Formula & Space group & Functional & Result \\
\hline
Ba₃Rh₇In₂ & R-3m, No. 166 & r²SCAN & C_abs/V of a small sphere in water (400–700 nm) 18 μm²/μm³; C_abs/V of a small sphere in water (700–1350 nm) 4.2 μm²/μm³ \\
Zr₃NbN₄ & R-3m, No. 166 & r²SCAN & density of states at the Fermi level 0.35 per eV per atom \\